Within HISS, BaCoCu<sub>2</sub> (No. 166) (remark: doubtful: the cell isn't fully relaxed) is found to have a magnetic moment of 0.48 μB per atom.